Simulation summary

With DFT-HSE06, we obtain for rhombohedral Sn3WO6 in R-3 a net spin moment of 0.0 μB per atom.
Calculations on rhombohedral Pd20Te7 in R-3 with r2SCAN+rVV10 yield a net spin moment of 0.0 μB per atom.
Calculations on orthorhombic Ca2PO3N in Pnma with DFT-r2SCAN yield a net spin moment of 0.0 μB per atom.
Calculations on orthorhombic FeB in Cmcm with DFT-r2SCAN yield a net spin moment of 1.0 μB per atom. Experimentally, FeB (Pnma) has a saturation moment per atom of 0.56 μB (extrapolated to 0 K).
Calculations on La2PtO4 in Cmce with r2SCAN+rVV10 yield a net spin moment of 0.0 μB per atom.
With DFT-r2SCAN, we obtain for orthorhombic Y2NiAlGe5 in Amm2 a net spin moment of 0.0 μB per atom.
Calculations on monoclinic Pr2MgGeO6 in P2_1/c with DFT-HSE06 (remark: 4f moments left out) yield a net spin moment of 0.0 μB per atom.
With r2SCAN+U, we obtain for triclinic MnCr2O8 in P-1 a net spin moment of 0.0 μB per atom.